Computed values

With transition-state theory on r²SCAN+rVV10, we obtain for one H2O molecule in amorphous hydrogenated silicon carbide (a-SiC:H) containing 42 at.% hydrogen (Si40C44H60 model) (passing through one cell's bottleneck ring (9 Si, 9 C), centered 1.53 Å from the nearest glass atom before insertion, nearest contact H···H = 1.79 Å) (remark: not checked against measurements; the glass is a bond-switching model; may hold only below about 10^5 Pa; uncertain by an order of magnitude or more; a real film may be far more permeable) a cell-specific log10 permeability (mol/(m s Pa), dilute gas, T = 25 °C) of -33.1.
Calculations on an O atom (bonded to 2 In, 1 Ga and 1 Zn; 3.77 Å from the defect) at interstitial H (charge +1; as a hydroxyl; nearest metals In at 2.7 Å, Ga at 2.9 Å, In at 2.9 Å, Ga at 3.2 Å and Ga at 3.3 Å) in amorphous InGaZnO_x (In/Ga/Zn molar ratio 1/2/1) with HSE06 on r²SCAN geometries (remark: such values missed their lab check; a learned potential made the glass; includes a lasting rearrangement of the glass) yield a C_Q (e²qQ/h) of ¹⁷O of -0.71 MHz.
With transition-state theory with Eckart tunneling on ωB97M-V//ωB97X-D3(BJ), we obtain for the gas-phase protolysis WOCl4 + (CH3)2NNH2 → WO(CH3N(CH3)NH)Cl3 + HCl (remark: this method missed its lab check on rates; overstated, as the saddle lies below the reactants) a log10 of the high-pressure-limit rate constant (cm³ molecule⁻¹ s⁻¹) at 100 °C of -11.6, a log10 of the high-pressure-limit rate constant (cm³ molecule⁻¹ s⁻¹) at 200 °C of -12.5, a log10 of the high-pressure-limit rate constant (cm³ molecule⁻¹ s⁻¹) at 300 °C of -13.0 and a log10 of the high-pressure-limit rate constant (cm³ molecule⁻¹ s⁻¹) at 400 °C of -13.3.
Calculations on a full inhibitor layer of butyltrihydroxysilane (bound by Si(nBu)(OH)3 → SiC4H11O3* + ½ H2) on clean Mo(110) surface (1.54 nm² periodic slab, molecular surface concentration 5.2 nm⁻²) with rev-vdW-DF2//r²SCAN+rVV10 (remark: r2SCAN+rVV10 missed its lab check on layers' densities and losses; its electronic state is in doubt; other bonds change too) yield a reaction energy of re-inserting the least stable molecule into the layer of -0.66 eV.
Calculations on water-induced Si–Br bond scission in the Si(SiH3)3–Br cluster model of post-halogen-etch Si in aqueous media (associative reaction in pure water with 3 more waters included explicitly) with r²SCAN-D4/SMD//B3LYP-D4 (remark: this method missed its lab check) yield a Gibbs energy change ΔG for forming the prereaction complex from the separated reactants at 25 °C of 22.0 kJ mol⁻¹, a Gibbs free energy change for forming the intermediate adduct from the separated reactants at 25 °C of 12.3 kJ mol⁻¹, a ΔG(TS2, Si–Br cleavage + H transfer) vs. separated reactants at 25 °C of 13.5 kJ mol⁻¹ and a product-complex free energy at 25 °C, referenced to the free reactants of -5.4 kJ mol⁻¹.
With PBEsol, we obtain for the (1 1 12)[1-10] symmetric tilt boundary of C11b-WSi2 (remark: not checked against measurements) an ideal work of separation of 3.22 J/m2.
With PBEsol, we obtain for Pd on Ge's site in zinc-blende GeSi (space group F-43m) (ordered model, neutral) (remark: rough, as its electronic state depends on the k-points; the force constants are rough) a longitudinal force constant ΦL(Pd–Si) for the 4 Si atoms nearest to Pd of 7.2 eV/Å².
Calculations on Sn2GaNb5 (space group I4/mcm) (r²SCAN geometry) with LAK yield a ballistic-limit conductance per cross-sectional area, current crossing the (001) plane of 0.406 ×10¹⁵ S/m², a ballistic-limit conductance per cross-sectional area, current crossing the (100) plane of 0.281 ×10¹⁵ S/m², a ballistic-limit conductance per cross-sectional area, current crossing the (110) plane of 0.283 ×10¹⁵ S/m², a ballistic-limit conductance per cross-sectional area, current crossing the (101) plane of 0.399 ×10¹⁵ S/m² and a ballistic-limit conductance per cross-sectional area, current crossing the (111) plane of 0.386 ×10¹⁵ S/m².
With r²SCAN+rVV10 with PBEsol's Born charges and ε∞, we obtain for rutile TiO2 with 4 Ti replaced by Al and 4 by Ta in a supercell of 8 formula units (lowest arrangement found, stress-free, space group P-421m, the ideal rutile cell's axes a ≤ b, single domain at 0 K and fixed strain) (remark: this method missed its lab check; undoped rutile TiO2 comes out much too soft) a mean zero-frequency dielectric permittivity ε(0) of 25.9, a static relative permittivity along the a axis of 29.9, a b-axis static k value of 29.9 and a c-axis static κ of 17.9.
Calculations on gaseous Ag(OH) (name: hydroxosilver) with ωB97X-D3(BJ) yield a ZPE correction of 0.319 eV.
Calculations on a MoSe2/WSe2/MoSe2 sandwich structure in the AbA/BcB/CaC configuration (bottom/middle/top) (stacking written from the bottom layer up, anion sites capitalized, lattice mismatch fully accommodated by strain) with LDA (remark: not checked against measurements) yield an E_VBM − E_vac (top side) of -5.238 eV and a conduction band minimum relative to the top vacuum level of -4.271 eV.
Calculations on o-ZrO2 (Pca21) with 6.25 cation % Sr filled layer by layer into adjacent cation planes stacked along [001] and compensating vacancies at 3.12% of the O positions (Zr30Sr2O62 cell at zero stress, most favorable ferroelectric switching path found without constraints in 32 formula units) with HSE06 on r²SCAN+rVV10 geometries (remark: not checked against measurements) yield a polarisation switching barrier of 63.3 meV per formula unit.
With r²SCAN+rVV10//rev-vdW-DF2, we obtain for CH(ad) → C(ad) + H(ad) on Ir(111) (CH precoverage: 7.8 nm⁻²) (1.03 nm² of surface per periodic cell) (remark: the same calculation in rev-vdW-DF2 missed its lab check on clean surfaces' barriers) an Ea from the adsorbed reactant of 1.27 eV, an activation barrier for the back reaction starting from separately adsorbed products of 0.49 eV and a TS energy shift, covered minus clean surface, gas-referenced of 0.89 eV.
Calculations on an O vacancy holding one H in amorphous In-Ga oxide (In:Ga = 3:1) (mean over sites, Fermi level at the conduction band minimum, against ½O2 and ½H2) with r²SCAN (remark: a learned potential made the glass; not checked against measurements) yield an E^f (q = +1) of 2.94 eV.
Calculations on gaseous BCl2(OH) (name: dichloro(hydroxy)borane) with binary-encounter-Bethe (BEB) theory on Hartree-Fock orbitals with an ωB97M-V threshold (remark: not checked against measurements) yield an electron-impact ionization rate constant (Maxwellian EEDF, Te = 2 eV) of 9.7e-17 m³/s, an electron-impact ionization rate constant (Maxwellian EEDF, Te = 3 eV) of 1.1e-15 m³/s, an electron-impact ionization rate constant (Maxwellian EEDF, Te = 5 eV) of 9.1e-15 m³/s and an electron-impact ionization rate constant (Maxwellian EEDF, Te = 10 eV) of 5.5e-14 m³/s.
With optB88-vdW//rev-vdW-DF2, we obtain for the bond scission of adsorbed SiCl2 that gives SiCl* and Cl* on rhodium (211) (remark: the same calculation in rev-vdW-DF2 missed its lab check) an Ea from the adsorbed reactant of 0.02 eV and an ETS relative to the gas-phase reactant of -3.69 eV.
Calculations on the Cl–Hg pair (neutral atoms, isolated) (ΔE = E_pair − ΣE_atom, lowest electronic state identified) with scalar-relativistic MP2 (remark: not checked against measurements) yield a pair interaction energy at an interatomic distance of 0.45 Å of 2640.6 eV, a pair interaction energy at an interatomic distance of 0.5 Å of 1918.8 eV, a pair interaction energy at an interatomic distance of 0.6 Å of 1083.7 eV, a pair interaction energy at an interatomic distance of 0.7 Å of 646.0 eV, a pair interaction energy at an interatomic distance of 0.8 Å of 388.4 eV and a pair interaction energy at an interatomic distance of 0.9 Å of 237.7 eV.
Calculations on charge-compensated Sc-doped tetragonal Hf0.5Zr0.5O2 (P42/nmc) with Sc on 6.25% of cation sites and vacancies on 1.56% of O sites (εxx = εyy = -3% referred to the polar phase's (001) plane, this phase's own lowest-energy orientation, one SQS realization, Hf15Zr15Sc2O63) with r²SCAN+rVV10 yield a density of 8.249 g/cm3 and an effective polar-mode frequency of 223 cm⁻¹.
Calculations on the etch step *HfF2 + HCl(g) → *HfF2-Cl + H (on 1 O) (HCl splitting its H-Cl bond) on fluorinated monoclinic HfO2(001), with 7.6 bridging F per nm² (simulation cell with a 1.06 nm² cross-section parallel to the surface) with r²SCAN+rVV10 (remark: the surface is metastable, as it has a lower form) yield a zero-point energy correction to the reaction energy, from separated reactants to product of 0.14 eV.
With DD-PBE0 on r²SCAN+rVV10 geometries, we obtain for perovskite SrTiO3 ((111) film clamped to the lattice of SrIrO3, space group Cc) (remark: not checked against measurements) a calculated Eg of 3.50 eV.
Calculations on substitutional Te on the Si site at the (4,1) stacking fault on the (0001) plane in SiC (carborundum) (space group P63mc) (4H stacking, Zhdanov indices ordered towards the Si face, total charge 0 e) with PBEsol on rescaled r²SCAN geometries (VASP) (remark: not checked against measurements) yield a ΔE_seg = E(site nearest fault plane) − E(bulk hexagonal site) of -0.298 eV and a segregation energy E_seg for the most favorable site near the fault (referenced to the hexagonal site in the bulk, negative values indicate attraction) of -0.340 eV.
Calculations on an O atom (bonded to 1 In, 1 Ga and 1 Zn; 2.91 Å from the defect) at interstitial H (charge -1; as H on metal; nearest metals Zn at 1.6 Å, Zn at 1.7 Å, Zn at 2.9 Å, Zn at 3.1 Å and In at 3.3 Å) in low-density a-InGaZnO4 model with ρ = 5.53 g·cm⁻³ with HSE06 on r²SCAN geometries (remark: such values missed their lab check; a learned potential made the glass; usually not the lowest form at this charge) yield a C_Q (e²qQ/h) of ¹⁷O of 4.38 MHz.
Calculations on a single titanium atom substituted into the ruthenium lattice 4.2 Å beneath the (0001) face with rev-vdW-DF2 (remark: this method missed its lab check on pure metals) yield a substitution energy of Ti for Ru relative to bulk Ti and bulk Ru of -0.97 eV.
Calculations on the elementary step Ni(CH3C(O)CHC(CH2)O)(ads) → Ni(ads) + CH3C(O)CHC(CH2)O(ads) on the mixed Ni/Si-terminated NiSi(111) surface with RPBE//rev-vdW-DF2 yield an Ea from the adsorbed reactant of 0.80 eV.
With transition-state theory on optB88-vdW//r²SCAN+rVV10, we obtain for the reaction O-[C5H13O2Si]* + MoCl5 → O-MoCl4* + [C5H13O2Si]Cl at a full inhibitor layer of trimethoxy(propyl)silane (bound by Si(nPr)(OMe)3 + H* → SiC5H13O2* + CH4O; 2.8 per nm²) on a-SiO2 (4.1 OH/nm²) (1.45 nm² surface unit cell, gas-phase pressure of 10 Pa) (remark: not checked against measurements; an unconfirmed saddle; one patch of a glass that a learned potential made; the slab has a lower form; with estimated vibrations) an Arrhenius activation energy for reaction from the adsorbed state (400 °C) of 2.30 eV, a lg(k/s⁻¹) for the reaction starting from the adsorbed state, 400 °C of -5.0 and a log10 of the reactive sticking probability at 400 °C of -17.6.
With RPBE//r²SCAN+rVV10, we obtain for the reaction MoO2Cl2 → MoO2Cl* + Cl* on clean NiAl(110) surface (cell footprint 0.92 nm²) (remark: not checked against measurements) a ΔEr for forming the adsorbed products from the non-interacting reactants of -0.81 eV.
Calculations on an O atom (neighbours Zn at 1.99 Å (which has 4 O), In at 2.12 Å (4 O), In at 2.13 Å (6 O), In at 2.45 Å (6 O); 3.62 Å from the defect) at an O vacancy holding one H (charge 0; as H on metal; the missing O was bonded to 3 In and 1 Ga; nearest metals In at 2.0 Å, Ga at 2.1 Å, In at 2.2 Å, In at 2.3 Å and Zn at 3.2 Å) in amorphous InGaZnO_x (In/Ga/Zn molar ratio 3/1/2) with LAK on r²SCAN geometries (remark: not checked against measurements; a learned potential made the glass; it may ionize in a larger cell; this form is never the stable one in HSE06) yield a ¹⁷O isotropic hyperfine coupling constant of -65.0 MHz, a principal value of A(¹⁷O) with the smallest magnitude of -49.3 MHz, an intermediate-magnitude ¹⁷O A-tensor principal component of -49.6 MHz and an oxygen-17 principal hyperfine parameter A of largest magnitude of -96.3 MHz.
Calculations on the gas-phase reaction Fe(dmap)3 + H2O → Fe(OH)(dmap)2 + Hdmap (dmap: 1-dimethylamino-2-propoxo) with PBE0-D3(BJ) (remark: not checked against measurements; the saddle lies below the separated products; the reactants first form a complex; the barrier from the reactants' complex may be much higher) yield a ΔH^‡ at 298 K for one step, referenced to isolated reactants of -3.8 kJ mol⁻¹ and a ΔS‡ (298 K, 1 bar), one step, relative to separated reactants of -177 J/(mol K).
With r²SCAN, we obtain for a Zn atom (bonded to 3 O; to 4 O without the defect; 3.90 Å from the defect) at an O vacancy holding one H (charge -1; as H on metal; the missing O was bonded to 4 Zn; nearest metals Zn at 1.8 Å, Zn at 1.8 Å, Zn at 2.2 Å, Zn at 2.7 Å and Zn at 3.3 Å) in gallium zinc oxide (amorphous, 1 Ga per 5 Zn) (remark: such values missed their lab check; a learned potential made the glass; metals trap two of the electrons, and in HSE06 such forms are almost never as stable as charge +1) a C_Q(⁶⁷Zn) of 7.1 MHz and a quadrupolar asymmetry of 0.17.
Calculations on the asymmetric 27.8° grain boundary (2 -8 7)/(-10 4 1) (Σ13) in L12 Al3Li with r²SCAN (remark: not checked against measurements; sensitive to the k-points) yield a specific grain boundary energy of 0.56 J/m2.
Calculations on gaseous Si(CF3)⁻ (triplet, anion of: (trifluoromethyl)silicon) with ωB97M-V//ωB97X-D3(BJ) (remark: the singlet is spin-contaminated, so the true gap is probably about twice this) yield a relative electronic energy of the singlet (triplet = 0) of 0.28 eV.
Calculations on Pt(CH3)2(cod) adsorbed on Si-terminated PtSi(011) (axes b < a < c) (cod: 1,5-cyclooctadiene) with optB88-vdW//rev-vdW-DF2 (remark: the same calculation in rev-vdW-DF2 missed its lab check) yield an E_ads (negative if bound) of -2.13 eV and a formation energy E_f with respect to solid platinum and gaseous CH4 and H2 of 7.74 eV.